Within r2SCAN ΔSCF, a Ga atom (neighbours O at 1.83, 1.83 and 1.88 Å; H at 1.55 Å; nearest metal Zn at 2.90 Å; 1.55 Å from the defect) at an O vacancy holding one H (charge -1; as H on metal; the missing O was bonded to 1 In, 1 Ga and 2 Zn; nearest metals Ga at 2.0 Å, In at 2.1 Å, Zn at 2.3 Å, Zn at 2.4 Å and In at 3.6 Å) in am-InGaZnO4 (remark: not checked against measurements; a learned potential made the glass; it may ionize in a larger cell; metals trap two of the electrons, and in HSE06 such forms are almost never as stable as charge +1; without the cell's charged background, about 0.2 eV higher per unit of positive charge) is found to have a core-electron binding energy shift ΔCEBE of Ga 2p from the Ga mean in the defect-free film of -0.13 eV. The reaction O-H* + RuO4 → O-RuO3(OH)* at a full inhibitor layer of trimethoxy(phenyl)silane (bound by SiPh(OMe)3 + H* → SiC8H11O2* + CH4O; 2.1 per nm²) on amorphous SiO2 with 4.1 OH/nm² (in-plane cell area 1.45 nm²) was studied in HSE06-D3(BJ)//r2SCAN+rVV10 (remark: not checked against measurements; its electronic state is in doubt; one patch of a glass that a learned potential made; the slab has a lower form), where its reaction energy from the separated reactants to the adsorbed products equals 0.90 eV.